## formation of MoH(SiHCl2)(CO)5 from Mo(CO)5 and SiH2Cl2 by gas-phase oxidative addition
PBE0-D3(BJ)//ωB97X-D3(BJ) results
remark: the same calculation in ωB97M-V missed its lab check on transition metals' reaction enthalpies; the bond is only partly broken in the product
298 K reaction enthalpy: -81.5 kJ mol⁻¹

## gas-phase bond fission of GeO(OH)$_2$ yielding Ge(OH)$_2$ + O
ωB97M-V//ωB97X-D3(BJ) results
remark: not checked against measurements
0 K bond dissociation energy: 3.33 eV

## H-terminated Si(001)-(2×1), reaction Si2H6(g) + H* → SiH3* + SiH4(g) (exchange with a surface group; the molecule's Si atom gives one of its own H atoms to the leaving group, and takes the surface's) at a surface Ge atom next to Si, A = 2.36 nm² per surface cell
transition-state theory on rev-vdW-DF2//r²SCAN+rVV10 results
remark: not checked against measurements; a higher saddle may lie on the way
lg(r/s⁻¹) per free surface site, gas → TS, 1 Torr, 400 °C: -8.0
lg(r/s⁻¹) per free surface site, gas → TS, 1 Torr, 600 °C: -5.4
lg(r/s⁻¹) per free surface site, gas → TS, 1 Torr, 800 °C: -3.7
lg(r/s⁻¹) per free surface site, gas → TS, 1 Torr, 1000 °C: -2.6
log10(k/s⁻¹) from the adsorbed state at 400 °C: 0.3
log10(k/s⁻¹) from the adsorbed state at 600 °C: 3.2

## wurtzite GaN (space group P6$_3$mc), F–vacancy complex ($\mathrm{F_{i}}$–$\mathrm{V_{Ga}}$), charge +1, spin 3/2, about C3v symmetry, nucleus: Ga with 4 N at 1.92 to 1.94 Å, 1.92 Å from the atom with the most spin, mean of 6 alike
HSE06 results
remark: a state with opposed spins is lower; the ground state is unsure
⁶⁹Ga nuclear quadrupole coupling eQV_zz/h: 9.79 MHz
quadrupolar asymmetry parameter η$_Q$: 0.71
spin-up minus spin-down electron count in the atom's Voronoi cell: -0.005 electrons
net s-electron spin within the atom's projector augmented-wave sphere: -0.006 electrons
N$_p$↑ − N$_p$↓ in the atom's PAW sphere: -0.012 electrons
integrated d spin density inside the atomic PAW sphere: 0.009 electrons

## gaseous MoF5(SMe), name: pentafluoro(methanethiolato)molybdenum
ωB97M-V//ωB97X-D3(BJ) results
remark: not checked against measurements
vertical ionization energy: 10.48 eV
adiabatic ionization energy (AIE): 9.51 eV
vertical electron affinity: 3.30 eV
adiabatic EA: 4.09 eV

## interstitial C at the asymmetric 33.6° grain boundary (-2 -13 5)/(-3 -3 2) (Σ33) in bcc Mo, site ranked 2 of 76 from the most stable by a learned potential, 0.72 solute atoms per nm²
PBEsol + Landauer transport results
remark: the same calculation in r2SCAN missed its lab check on pure metals' clean boundaries
added area-specific resistance vs. the undoped boundary: 0.028 fΩ m²
AR: 0.841 fΩ m²
average probability that an electron coming from the (-2 -13 5) grain is reflected: 51.8 %
average probability that an electron coming from the (-3 -3 2) grain is reflected: 50.9 %
Landauer conductance divided by cross-sectional area: 0.6104 ×10¹⁵ S/m²

## gaseous SiH(SH), name: hydrido(sulfanyl)silicon
binary-encounter-Bethe (BEB) theory on Hartree-Fock orbitals with an ωB97M-V threshold results
remark: not checked against measurements
total electron impact ionisation cross-section at 70 eV: 8.04 Å²
total electron impact ionisation cross-section at 100 eV: 7.38 Å²
total electron impact ionisation cross-section at 200 eV: 5.37 Å²
total electron impact ionisation cross-section at 500 eV: 2.95 Å²
total electron impact ionisation cross-section at 1000 eV: 1.74 Å²

## amorphous SiO$_2$ with 4.1 OH/nm², tetrakis(dimethylamido)hafnium adsorbed on a full inhibitor layer of pivalic acid (bound by tBuCOOH + OH* → C5H9O2* + H2O; 2.8 per nm²), less one molecule per cell,, A = 1.45 nm² per cell
ωB97M-V//r²SCAN+rVV10 results
remark: not checked against measurements; one patch of a glass that a learned potential made; the slab has a lower form
adsorption energy for molecular (undissociated) adsorption, negative if favourable: -1.08 eV

## wurtzite AlN with 16.7% B on the cation sublattice, film orientation (0001), +2% biaxial strain, Al$_{40}$B$_8$N$_{48}$ simulation cell, one quasi-random structure
LDA results
remark: not checked against measurements
ε$_{11}$^S (static, ⊥ c): 9.49
static dielectric constant along c at fixed strain: 10.50

## gaseous NbF2Cl, name: chlorodifluoroniobium
ωB97M-V without VV10//ωB97X-D3(BJ) results
remark: not checked against measurements
average static electronic dipole polarizability: 8.10 Å3

## F dopant on the O site at the 180° (100) domain wall in orthorhombic Pca2_1 HfO$_2$, with the tetragonal pattern reversed and the polar layers in register, charge +1, defect at (0.25, 0.75, 0.25) of the non-polar parent's cell, 3-fold O site, one defect per 51 Å² of wall
r²SCAN+rVV10 results
remark: not checked against measurements; uncorrected for its images' field, which can attract the wall
abs(ΔE) between the two domains: 0.000 eV

## gas-phase bond fission of SeHI yielding SeI + H
CCSD(T)//ωB97X-D3(BJ) results
remark: not checked against measurements
0 K bond dissociation energy: 2.94 eV